Calculated properties

formula; system; functional; energy barrier for 3D migration [eV]
columbite FeNb2O6; interstitial Fe (Fe_i) diffusion, ion charge: 2, path: the easiest that leads in all three directions; r2SCAN+U on a learned potential's paths; 2.96